When In0.6875Al0.3125P/In0.6875Ga0.3125P on In0.6875Ga0.3125P(001) is calculated with HSE06 + spin-orbit coupling, the electron barrier from the first layer into the second is -0.337 eV, the hole barrier from the first layer into the second is -0.135 eV, the calculated first layer's gap is 2.104 eV and the calculated second layer's gap is 1.632 eV.